Mg2Cr2O7 [C2/m, No. 12], (110) slab, 9.9 Å film / PBEsol / highest spin moment of any atom: 1.214 μB
AuGaS2 [R-3m, No. 166] / r2SCAN+D3(BJ) / atomic volume: 19.8 Å3/atom
LaSc3Al8 [Cm, No. 8], Mg_Sc (next to 12 Al, 3 La and 1 Sc), 1 in 9 / HSE06 / N(E) within ~0.4 eV of E_F: 0.442 states/eV per atom
IrCo2Al4 [R-3m] / r²SCAN / N(E) within ~0.4 eV of E_F: 0.564 states/eV per atom
RuCu8 [C2/m, No. 12] / r²SCAN / N(E) within ~0.4 eV of E_F: 0.660 states/eV per atom
CaZnPb [P63mc, No. 186] / HSE06 (remark: doubtful: it includes the strain energy of another functional's geometry) / heat of formation: -0.44 eV atom⁻¹
SrBi2HfSO5 [P1, No. 1] / r²SCAN / mean S NN distance: 2.577 Å
B11 TiAu / r²SCAN / N(E) within ~0.4 eV of E_F: 0.534 states/eV per atom